DFT results

Q: What does MACE-MPA-0 (machine-learned potential) give for Rb2CrBr4 (space group I4/mmm) (remark: without LO-TO splitting)?
A: The highest-frequency Γ mode without LO–TO splitting is 198 1/cm.

Task: estimate the DFT (r2SCAN) result for AlBN2 (space group R3m) (at 20 GPa) (remark: without LO-TO splitting).
Answer: highest-frequency Γ mode without LO–TO splitting 1233 1/cm